| compound | symmetry | system | theory | remark | result |
|---|---|---|---|---|---|
| cubic perovskite CsCdCl3 | - | +4.5% (001) biaxial strain | SevenNet-0+D3(BJ) (machine-learned potential) | without LO-TO splitting | highest zone-center phonon frequency 245 cm⁻¹ |
| tetragonal Pb4SSe2Te | P4/mmm | -1% (001) biaxial strain | DFT (PBEsol) | - | energy relative to the unstrained cell 2.602 meV/atom; mean in-plane stress, positive in tension -1.514 GPa |
| tetragonal ScSnTe | P4/nmm | -1% (001) biaxial strain | SevenNet-0 (machine-learned potential) | - | energy relative to the unstrained cell 1.803 meV/atom; mean in-plane stress, positive in tension -1.173 GPa |
| cubic MgHfZn2 | Fm-3m | - | BEEF-vdW | - | density of states within about 0.2 eV of the Fermi level 0.307 states/eV per atom; mean Fermi velocity 5.612 10⁵ m/s; Drude plasma energy (mean over directions) 4.158 eV; resistivity times mean free path, ρλ (mean over directions) 18.82 10⁻¹⁶ Ω m² |
| TiAuAl | F-43m | - | DFT (PBEsol) | - | Poisson's ratio (Hill average) 0.305; longitudinal speed of sound in a polycrystal 5.039 km/s; transverse speed of sound in a polycrystal 2.669 km/s; elastic Debye temperature 336.8 K |
| orthorhombic InGa5NPBi4 | Pmm2 | with the lattice vectors of InGa5NPSb4 | DFT (PBEsol) | - | lowest optical phonon at the zone centre (negative if imaginary) 20.85 cm⁻¹ |
| trigonal DyZr2N3 | P-3m1 | - | PET-OMat-S (machine-learned potential) | - | elastic constant C44 157.2 GPa; Poisson's ratio (Hill average) 0.224; longitudinal speed of sound in a polycrystal 6.853 km/s; transverse speed of sound in a polycrystal 4.087 km/s; elastic Debye temperature 575.1 K |
| orthorhombic RuGa2 | Fddd | +2.25% biaxial strain parallel to (001), zero out-of-plane strain | DFT (PBEsol) | - | energy relative to the unstrained cell 14.35 meV/atom; mean in-plane stress, positive in tension 7.554 GPa |
| RuPdAs | F-43m | - | r2SCAN meta-GGA | - | density of states within about 0.2 eV of the Fermi level 0.449 states/eV per atom; mean Fermi velocity 6.419 10⁵ m/s |
| orthorhombic TiAg | Pmma | +2.4% biaxial strain parallel to (010), zero out-of-plane strain | EAM (force field) | - | energy relative to the unstrained cell 15.52 meV/atom; mean in-plane stress, positive in tension 5.504 GPa |
| monoclinic TaTi3CN | Cm | - | r2SCAN meta-GGA | - | density of states within about 0.2 eV of the Fermi level 0.708 states/eV per atom; Drude plasma energy (mean over directions) 3.574 eV; resistivity times mean free path, ρλ (mean over directions) 12.43 10⁻¹⁶ Ω m² |
| PSeCl | R3m | - | rev-vdW-DF2 | - | bulk modulus 33 GPa |